At the LAK on r2SCAN geometries level, an H atom (neighbours Zn at 1.57 Å (which has 3 O), In at 2.25 Å (6 O); nearest O at 2.48 and 2.67 Å) at an O vacancy holding one H (charge +1; as H on metal; the missing O was bonded to 1 In, 1 Ga and 2 Zn; nearest metals Ga at 2.0 Å, Zn at 2.2 Å, Zn at 2.4 Å, In at 3.0 Å and Ga at 3.1 Å) in amorphous InGaZnO4 (remark: such values missed their lab check, which had only other elements; a learned potential made the glass) shows a ²H C_Q of 0.074 MHz and an electric field gradient asymmetry parameter of 0.10.